First-principles data

- Ga4SbAs3 in P-43m, (111) surface: r²SCAN+rVV10 (remark: may be polar) E_surf 1.0 J/m^2